DFT results

compound & space group & case & theory & result \\
\hline
IrCr₂SbO₈ & Cmmm & +1.5% uniaxial strain along [001] & DFT (LDA) & density of states within about 0.4 eV of the Fermi level 0.291 states/eV per atom; spin polarisation near the Fermi level 64.93 %; largest spin moment on one atom 2.266 μB \\
Ba₃Mn₂S₆ & I4/mmm & spins alternating (110) planes & DFT-r2SCAN & density of states within about 0.4 eV of the Fermi level 0.425 states/eV per atom; largest spin moment on one atom 3.591 μB \\
Hg₃Sn₃Se₄Te₂ & C2/m & - & rMS-RPBEl & density of states within about 0.4 eV of the Fermi level 0.304 states/eV per atom \\
Ba3CoV2O9 & P-3m1 & - & DFT-PBEsol & density of states within about 0.4 eV of the Fermi level 0.209 states/eV per atom; spin polarisation near the Fermi level -90.69 %; largest spin moment on one atom 2.561 μB \\
NiVO₄ & Imma & - & GAM & density of states within about 0.4 eV of the Fermi level 0.463 states/eV per atom; spin polarisation near the Fermi level -11.83 %; largest spin moment on one atom 0.825 μB \\
MgIr2O6 & P42/mnm & - & LAK & density of states within about 0.4 eV of the Fermi level 0.471 states/eV per atom \\
TaNbS₄ & Cm & - & r²SCAN+D3(BJ) & density of states within about 0.4 eV of the Fermi level 0.598 states/eV per atom; energy relative to the Pm order 0.762 meV/atom \\
Cs2LiFeC6N6 & Fm-3m & - & PBEsol+SOC & density of states within about 0.4 eV of the Fermi level 0.260 states/eV per atom; largest spin moment on one atom 0.865 μB; largest orbital moment on one atom, in size 0.100 μB \\